trigonal GST-147 by PBE+rVV10L (remark: doubtful: the gap is so narrow that the bands may be crossed or inverted) => theoretical minimum direct energy gap 0.131 eV
In3As2Sb [Cm], Cm-ordered, unlike-pair fraction 44% by MACE-MPA-0 (machine-learned potential) => B0 46 GPa
In6Se5S, free-standing 2D crystal, ε_biax = +2% in plane by r2SCAN => me* 0.20 mₑ
Rh3Fe3AsP2 [Pm], uniaxial [010] strain of +1.5% by MACE-MPA-0 (machine-learned potential) => energy relative to the unstrained structure 1.060 meV per atom, uniaxial stress (tension positive) 1.785 GPa